crystal & symmetry & case & method & remark & result \\
\hline
H on O's site in a stack of monoclinic HfO2(010) between TiN(001) electrodes with 7.5 more O per nm² & - & 2.0 Å from the electrode's outer plane at interface 1, at a site bonded to 1 Hf + 1 Ti, 9.4×10¹³ per cm² & HSE06 hybrid DFT & one site in one model; the defect moves or rebonds away from this site & number of Bader electrons that the electrode gains from the defect 1.63; Bader charge of the H atom 0.65 e \\
tetragonal BaTiO3 & P4mm & interstitial C & G0W0@r2SCAN + r2SCAN relaxation energies & the perfect host is probably unstable at 0 K; a charge may not be stable; a lower state may be missing; the host's gap is unsure; the carriers probably lie mostly on the host's atoms; a doubtful quasiparticle; not converged with the cell's size; not checked against measurements & transition level above valence band (-1/-2) 3.21 eV \\
polar Pca2₁ HfO2 containing Dy on 6.25% of cation sites together with compensating O-site vacancies on 1.56% of O sites & - & stress-free, Hf30Dy2O63 SQS supercell, one configuration & r2SCAN meta-GGA & not checked against measurements & mean optical permittivity 4.65 \\
reaction MoO2Cl2(g) + 3/2 N2H4(g) → Mo(s) + 3/2 N2(g) + 2 HCl(g) + 2 H2O(g) & - & - & r2SCAN+rVV10//rev-vdW-DF2 & this method missed its lab check, putting depositions too far uphill & electronic reaction energy 0.23 eV; reaction free energy with each gas at 1 bar (200 °C) -2.06 eV; reaction free energy with each gas at 1 bar (300 °C) -2.46 eV; reaction free energy with each gas at 1 bar (400 °C) -2.87 eV \\
bare MgO(100) & - & surface O atom (bonded to 5 Mg, and to C of the adsorbate; 0.1 Å above the adsorbate-free surface's top heavy atom) beside intact adsorbed CF2, coverage 0.71 per nm² & r2SCAN+rVV10 & at best metastable, as a reacted form is lower & shortest bond length O-Mg 2.09 Å; longest bond length O-Mg 2.42 Å; bond length O-C (to the adsorbate) 1.40 Å \\
the gas-phase dissociation Pd(hfac)2 → Pd(hfac) + hfac & - & hfac: hexafluoroacetylacetonato & r2SCAN-D4//ωB97X-D3(BJ) & not checked against measurements & bond dissociation energy at 0 K 3.89 eV \\
cubic ZnS & - & vacancy–O complex (V_S–O_S), in the lowest-energy configuration along its migration path & HSE06 hybrid DFT & not checked against measurements & relaxation volume (charge +2, Fermi level at the valence band top) 1.6 Å³; relaxation volume (charge +2, Fermi level at the conduction band bottom) 21.8 Å³ \\
(307)[010] symmetric tilt grain boundary in C11b MoSi2 & - & - & r2SCAN meta-GGA & - & shortest Mo-Mo distance 3.03 Å; shortest Mo-Si distance 2.38 Å; shortest Si-Si distance 2.29 Å \\
amorphous HfO2 with 6.7 F per nm² & - & reaction Hf* + 4 F* + 2 SiH4(g) → Hf vacancy + HfH2F2(g) + 2 SiH3F(g) at a top Hf atom (originally bonded to 5 F and 1 O), 1.19 nm² cell & HSE06-D3(BJ)//r2SCAN+rVV10 & r2SCAN+rVV10 missed its lab check on which materials etch; one patch of a glass that a learned potential made; the surface is metastable, as it has a lower form & overall reaction energy per atom removed 6.09 eV \\
polar orthorhombic (Pca21) ZrO2 with Ge on 6.25% of the cation sites and uncompensated vacancies on 1.56% of the O sites & - & stress-free, one quasi-random Zr30Ge2O63 cell, uniform polarization reversal with oxygen crossing the cation planes, through Pbcm & HSE06 on r2SCAN+rVV10 geometries & - & theoretical band gap (at the transition state) 3.9 eV \\
Y-doped wurtzite AlN with Y on 33.3% of cation sites & - & (0001) monodomain film, in-plane biaxial strain -1%, a single quasi-random Al32Y16N48 configuration & r2SCAN+rVV10 & - & clamped-ion piezoelectric constant e33 -0.58 C/m²; internal-strain part of the piezoelectric constant e33 2.49 C/m²; clamped-ion elastic constant C33 365 GPa \\
single Ni atom inserted into an organosilicate glass network (SiCOH) with a 2:3 ratio of methyl groups to Si atoms & - & -1 charge state, Fermi level at the middle of the gap, averaged over supercells using the most stable site in each & DD-PBE0 on r2SCAN geometries & not checked against measurements; the glass is a bond-switching model & solution energy (against a free Ni atom) 2.18 eV \\
ZrO2 (Pca2₁) doped with Ce at 6.25% of the cation sublattice & - & biaxially strained (+3%) (111) film, single Zr30Ce2O64 SQS, coherent polarization reversal through the tetragonal structure & r2SCAN+rVV10 & the tetragonal structure is distorted & mean travel of the anions relative to the cations 0.446 Å; effective charge of an anion over its travel -1.94 e \\
lone Rh adatom on the bare (010) face of NiSi (space group No. 62 in the Pnma setting, b shortest) & - & surface reaction allowed & r2SCAN+rVV10 & this method missed its lab check; it reacts with the surface, and a lower structure may well be missing; the thin slab distorts; the surface is metastable, as it has a lower form & binding energy against the free atom (positive if bound) 6.84 eV \\
amorphous Al2O3 & - & reaction Al-O + H2S → Al-SH + H-O of one molecule with one Al-O bond, at one 1.82 Å bond picked as typical, with the attacked Al bonded to 5 O, and the leaving O to 3 Al at angles of 118° and 132° to the bond, with the molecule beside it, before it reacts & r2SCAN+rVV10 & a learned potential made the glass; other bonds change too & Bader charge of the attacked Al 2.51 e; Bader charge of the leaving O -1.63 e; Bader charge of the molecule's S -0.07 e; Bader charge of the transferred H 0.04 e \\
bare rutile SnO2(110) & - & reaction SiMe3(NMe2) → SiMe3* + NMe2* (dissociative adsorption), cell cross-section 1.29 nm² parallel to the surface & r2SCAN+rVV10 & sensitive to the slab's thickness & Bader charge of the reacting Sn atom at the transition state 2.50 e; Bader charge of the reacting O atom at the transition state -1.35 e; Bader charge of the reacting Si atom at the transition state 2.92 e; Bader charge of the reacting N atom at the transition state -1.28 e \\